Calculated properties

Nb₃Zr₂N₅ (space group R3̄m), at 4.5 GPa
functional: LDA
remark: doubtful
density of electronic states g(E) within roughly 0.2 eV on either side of the Fermi level: 0.452 states/eV per atom